Computed values

1. P61 In2Se3(10-10) on F-43m GaAs(110): r2SCAN+rVV10 with HSE06 band edges valence band discontinuity ΔE_v (positive if higher in In₂Se₃) -1.00 eV, conduction band discontinuity ΔE_c (positive if higher in In₂Se₃) -0.444 eV